Task: estimate the HSE03 result for Pb substituting for Mg in Mg2Rh2Al (P4/mbm) (1 in 12).
Answer: mean density of states in a window of roughly ±0.4 eV centred on E$_{F}$ 0.254 states/eV per atom

Task: estimate the LDA result for tetragonal BaAuZn$_{2}$Ga intermetallic (I4mm).
Answer: mean density of states in a window of roughly ±0.4 eV centred on E$_{F}$ 0.479 states/eV per atom

Task: estimate the r²SCAN+D3(BJ) result for the neutral Zn$_{Sb}$ defect (4-fold site) in trigonal calcium copper zinc antimonide Ca$_{3}$Cu$_{2}$Zn$_{2}$Sb$_{4}$ (P$\bar{3}$m1) (supercell size: 44 atoms).
Answer: mean density of states in a window of roughly ±0.4 eV centred on E$_{F}$ 0.164 states/eV per atom

Q: What does vdW-DF-C09 give for the neutral V$_{O}$ defect (5-fold site) in cubic magnesium gallium oxide Mg$_{6}$GaO$_{8}$ (Fm$\bar{3}$m) (supercell size: 30 atoms)?
A: The mean density of states in a window of roughly ±0.4 eV centred on E$_{F}$ is 0.000 states/eV per atom.

Q: What does PBEsol give for the neutral V$_{Sc}$ defect (site 1 of 2) in hexagonal ScAuGa intermetallic (P$\bar{6}$m2) (supercell size: 36 atoms) (remark: doubtful)?
A: The mean density of states in a window of roughly ±0.4 eV centred on E$_{F}$ is 0.505 states/eV per atom.

Q: What does HISS give for the neutral V$_{Pt}$ defect (site 1 of 5) in monoclinic Pt$_{5}$Ag$_{7}$ intermetallic (Pm) (supercell size: 36 atoms)?
A: The mean density of states in a window of roughly ±0.4 eV centred on E$_{F}$ is 0.299 states/eV per atom.

Q: What does BEEF-vdW give for Ni6AuAg3In2 (P3m1)?
A: The mean density of states in a window of roughly ±0.4 eV centred on E$_{F}$ is 1.026 states/eV per atom.

Q: What does PBEsol give for the Cu$_{Si}$ defect in tetragonal strontium iridium gallium silicide Sr$_{2}$Ir$_{2}$GaSi (P4mm) (on 1 of 4 sublattice sites)?
A: The mean density of states in a window of roughly ±0.4 eV centred on E$_{F}$ is 0.436 states/eV per atom.